Simulation summary

DFT-PBEsol predicts that the V_Sn× defect in MgLa9Sn2 (P4/mmm) (vs. pure elements, 24 atoms/cell) has a ΔEf of 3.87 eV.